DFT results

* rhombohedral Co3NiGe4 (#146): PBEsol volume 12.2 Å³ per atom
* orthorhombic titanium monosilicide (#65), +1.5% biaxial strain in the (010) plane: PBEsol volume 14.3 Å³ per atom
* rhombohedral AlBPSb (#160): PBE hole mass (harmonic mean over directions) 0.240 m_e, shear modulus (Hill average) 58.11 GPa, Young's modulus (Hill average) 142.0 GPa, elastic constant C11 172.9 GPa, elastic constant C12 42.31 GPa
* tetragonal germanium dioxide, +1.6% uniaxial strain along [100], other dimensions held: PBEsol hole mass (harmonic mean over directions) 1.370 m_e, energy relative to the unstrained cell 1.895 meV/atom, uniaxial stress, positive in tension 4.588 GPa
* orthorhombic WMo2 (#69), +1.5% biaxial strain in the (001) plane, other dimensions held: SevenNet-l3i5 (machine-learned potential) energy relative to the unstrained cell 13.39 meV/atom, mean in-plane stress, positive in tension 8.578 GPa
* triclinic Nb4AsP3 (#1): PBE formation energy -0.95 eV per atom
* cubic KPbCl3: PET-OMAD-S (machine-learned potential) shear modulus (Hill average) 8.69 GPa, Young's modulus (Hill average) 23.35 GPa, elastic constant C11 60.28 GPa, elastic constant C12 7.15 GPa, elastic constant C44 3.15 GPa, Poisson's ratio (Hill average) 0.343
* monoclinic GaB5N4P2 (#8): rev-vdW-DF2 calculated band gap 0.74 eV
* orthorhombic RuIr2 (#38): PET-OMat-S (machine-learned potential) volume 14.3 Å³ per atom
* SiO2 (P6222), +3% biaxial strain in the (0001) plane: PBE strain normal to the (0001) plane -3.677 %
* Ti2SiGe (C2/m), -2.4% biaxial strain in the (001) plane: PBEsol lattice constant a 8.184 Å, lattice constant b 3.540 Å, lattice constant c 4.459 Å, density 5.563 g/cm³, mean distance to the nearest neighbour 2.569 Å, shortest distance from Si to its first shell of neighbours 2.559 Å
* trigonal NbVC (#156): PET-OMat-S (machine-learned potential) (remark: without LO-TO splitting) highest zone-center phonon frequency 614 cm⁻¹